Calculated properties

According to r2SCAN on HSE06 geometries, the point defect Ni_{Al} in alpha-alumina (R-3c, rhombohedral) (charge 0, spin 1/2, about C1 symmetry, nucleus: O with 3 Al at 1.84 to 1.96 Å and 1 Ni at 2.01 Å, 2.01 Å from the atom with the most spin) has an eQV_zz/h at the ¹⁷O nucleus of 2.58 MHz and a local spin population from Voronoi analysis of 0.071 electrons.
According to r2SCAN on HSE06 geometries, the point defect Mn_{Zr} in m-zirconia (charge -2, spin 5/2, about C1 symmetry, nucleus: O with 3 Zr at 2.11 to 2.20 Å and 1 Mn at 2.23 Å, 2.23 Å from the atom with the most spin, mean of 2 alike) has an eQV_zz/h at the ¹⁷O nucleus of -0.71 MHz and a local spin population from Voronoi analysis of 0.037 electrons.